DFT (PBEsol) predicts that orthorhombic W3Ni2Al4 [C222] has a density of states within about 0.2 eV of the Fermi level of 0.740 states/eV per atom.
DFT (PBEsol) gives orthorhombic NbRuRhCo [Pmmm] (+4.5% biaxial strain in the (001) plane, other dimensions held) a density of states within about 0.2 eV of the Fermi level of 1.030 states/eV per atom, a mean Fermi velocity of 3.555 10⁵ m/s, an energy relative to the unstrained cell of 92.84 meV/atom and a mean in-plane stress, positive in tension of 22.55 GPa.
DFT (PBEsol) predicts that WAlN2 [P3m1] has a density of states within about 0.2 eV of the Fermi level of 0.663 states/eV per atom and a mean Fermi velocity of 2.474 10⁵ m/s.
WC predicts that Co4HfZrSi4 [C2/m] (+0.75% uniaxial strain along [001]) has a density of states within about 0.2 eV of the Fermi level of 0.553 states/eV per atom.